With r²SCAN+rVV10, we obtain for monoclinic VSBr in P2_1/m a closest V–S contact distance of 2.28 angstrom and a closest V–Br contact distance of 2.64 angstrom. Calculations on BaSr2Cu2 in P4/mbm with DFT-r2SCAN yield a real part of the dielectric constant at a wavelength of 633 nm of -6.4 and an imaginary dielectric function ε2(633 nm) of 13. Calculations on PdAu4In2 in Cmmm with DFT-r2SCAN yield a formation energy per atom of -0.24 eV per atom. With DFT-r2SCAN, we obtain for orthorhombic CuRhY2 in Amm2 a Vzz(Rh) of -4.54 ×10²¹ V/m², a Rh-site field-gradient asymmetry parameter of 0.58, a Vzz(Cu) of -3.69 ×10²¹ V/m², a Cu-site field-gradient asymmetry parameter of 0.79, a magnitude of e²qQ/h at the Cu site of 19.6 MHz and a max. NQR freq. (Cu) of 10.8 MHz.